First-principles data

Formula	Space group	Case	Method	Remark	Result
SrTiF6	R-3m	-	r2SCAN	without LO-TO splitting	top zone-centre optical mode 633 cm-1
intermetallic Sc$_{2}$VZn	P4/mmm	-	r2SCAN+rVV10	not the ground state; doubtful	E$_{f}$ 0.0 eV per atom
PbMgZn$_{2}$Se$_{2}$Te$_{2}$	Cm	-	HSE06	-	computed E$_{g}$ 1.8 eV
hexagonal Hf1 Mo1 Se2 Te2	P-6m2	-	r2SCAN+rVV10	-	E$_{f}$ -0.6 eV per atom
yttrium hafnium nitride Y$_{2}$HfN$_{3}$	P$\bar{3}$m1	-	HSE06	-	computed E$_{g}$ 0.0 eV
AcAg$_{2}$BSe$_{3}$S	P1	-	PET-OMat-S (machine-learned potential)	-	lowest zone-centre optic mode frequency (negative when imaginary) 37.76 cm-1
intermetallic HfIr$_{2}$Ga	I4/mmm	under biaxial strain of -0.8% in the (001) plane	PET-OMat-S (machine-learned potential)	-	lowest zone-centre optic mode frequency (negative when imaginary) 115.7 cm-1
VSe2	R3m	at 3 GPa	PBEsol+SOC	-	computed E$_{g}$ 0.0 eV
ordered ZrS$_{1.25}$Se$_{0.75}$	Pm	-	HSE06+D3(BJ)	-	m$_{e}$* 0.61 m₀
B1 CdS	-	under biaxial strain of -1% in the (110) plane	HISS	-	lowest zone-centre optic mode frequency (negative when imaginary) 126.0 cm-1
MoSi5C6	P3m1	-	r2SCAN	-	E$_{f}$ -0.2 eV per atom
ordered HgS$_{0.5}$Se$_{0.5}$	I$\bar{4}$2d	-	PBEsol	-	polycrystalline shear modulus in the Voigt-Reuss-Hill approximation 15.02 GPa; Hill Young's modulus E$_{H}$ 41.35 GPa; single-crystal elastic constant C11 66.34 GPa; single-crystal elastic constant C12 50.37 GPa; single-crystal elastic constant C13 50.48 GPa; single-crystal elastic constant C33 66.09 GPa